When gallium aluminum arsenide (GaAl₅As₆) in Cm, monoclinic is calculated with r2SCAN, the lattice parameter a is 14.88 Å, the b is 4.005 Å and the unit-cell edge length c is 9.562 Å. When the (0 1 0) surface plane of indium gallium nitride (InGaN₂) in Cm, monoclinic (8.5 Å thick film) is calculated with PBE, the ionization energy is 5.45 eV. When the (0 1 0) surface plane of löllingite (FeAs₂) (12.0 Å thick film) is calculated with WC (remark: doubtful: it includes the strain energy of another functional's geometry), the surface formation energy is 1.56 J/m2. When a neutral Se interstitial in ZrSeTe in P3m1 (27-atom cell) is calculated with PBE+D3(BJ), the DOS within ~0.4 eV of EF is 0.367 states/eV per atom. When a (001) film of MoFe2B4 (about 12 Å thick, with V for the outermost Fe) is calculated with PBEsol, the work function is 3.77 eV. When a neutral P vacancy in In4As3P in P-43m (32-atom cell) is calculated with HSE06 (remark: doubtful: the step to a band edge, which was taken from another method's bands, may not hold here), the computed electronic gap between occupied and empty levels is 0.000 eV. We ran PBE on HfZr2TiN4 in Pmm2 and found that its E_form is -1.72 eV per atom. We ran PET-OMat-S (machine-learned potential) on RuCo₃Ni₂ intermetallic in P3m1, trigonal and found that its K0 is 195 GPa.